DFT results

r2SCAN meta-GGA gives an In atom (bonded to 4 O at 2.00 to 2.12 Å) in low-density non-crystalline InGaZnO4 (mass density 4.75 g/cm³) (defect-free, quenched sample 6) (remark: such values missed their lab check, which had only other elements; a learned potential made the glass) a quadrupole coupling C_Q of ¹¹⁵In of -250 MHz and a field-gradient asymmetry η of 0.78.